Computed values

DFT-r2SCAN run on CoFe2Mn3 in Cmm2, (0 1 0)-oriented surface, 5.9 Å slab finished: net magnetic moment μ = 3.28 μB per atom